Computed values

At the DFT-r2SCAN level, In2CuAu7Sb2 (Fmmm, #69) shows an electronic DOS in a window of about ±0.4 eV centered on the Fermi energy of 0.378 states/eV per atom.